r2SCAN meta-GGA run on LaMg₂Au₄In (R3̄m) finished: EFG tensor eigenvalue V_zz for La = 0.05 ×10²¹ V/m², absolute value of eQV_zz/h at the lanthanum nucleus = 0.251 MHz, highest nuclear quadrupole resonance frequency of lanthanum = 0.054 MHz